compound  space group  case  method  result  experiment
TaSi2  Fddd  -  DFT (PBE)  lattice constant a 4.801 Å; lattice constant b 8.535 Å; lattice constant c 8.661 Å  -
tetragonal CuHf2Sb3  P-4m2  Zn_Cu center, substitution level 1/4  DFT (PBE)  lattice constant a 3.926 Å; lattice constant c 8.590 Å; mean distance from the doped site to its 8 nearest neighbours 2.906 Å; change in volume per atom 0.488 %  -
monoclinic SiMo4Ge7  Pm  -  DFT (PBEsol)  lattice constant a 6.286 Å; lattice constant b 3.425 Å; lattice constant c 8.521 Å; β of the conventional cell 90.08 °  -
SrZrPd4Ga4  Cmm2  -  DFT (PBE)  lattice constant a 5.892 Å; lattice constant b 5.897 Å; lattice constant c 10.87 Å  -
rhombohedral SnSi3  R3m  -  DFT (PBE)  lattice constant a 4.071 Å; lattice constant c 20.04 Å; density 3.515 g/cm³; mean distance to the nearest neighbour 2.430 Å; shortest distance between two atoms other than H 2.357 Å  -
rock salt lead telluride  Fm-3m  -  DFT (r2SCAN)  lattice constant a 6.535 Å  a = 6.438 Å (altaite, B1)
orthorhombic MgCdZn2O4  Amm2  -  DFT (PBEsol)  lattice constant a 3.316 Å; lattice constant b 7.836 Å; lattice constant c 8.249 Å; density 5.136 g/cm³; mean distance to the nearest neighbour 1.986 Å; shortest distance between two atoms 1.962 Å  -
triclinic InGa2Al3As6  P1  -  DFT (PBE)  lattice constant a 4.112 Å; lattice constant b 7.117 Å; lattice constant c 10.87 Å  -
Ti2InN3  P-3m1  -  DFT (PBEsol)  lattice constant a 3.065 Å; lattice constant c 7.652 Å; density 6.738 g/cm³; mean distance to the nearest neighbour 2.154 Å; shortest distance between two atoms 2.101 Å  -
AlBSb2  R3m  -  DFT (PBEsol)  lattice constant a 4.001 Å; lattice constant c 20.30 Å  -
tetragonal AgO4I  I-42m  -  DFT (PBE)  lattice constant a 5.209 Å; lattice constant c 7.576 Å; density 4.828 g/cm³; mean distance to the nearest neighbour 1.911 Å; shortest distance between two atoms 1.811 Å  AgO4I (I41/a): density = 5.57 g/cm³
orthorhombic lithium sulfide  Immm  ε_biaxial = +3.6%, strain plane (110)  DFT (PBE)  lattice constant a 3.996 Å; lattice constant b 4.177 Å; lattice constant c 5.907 Å  -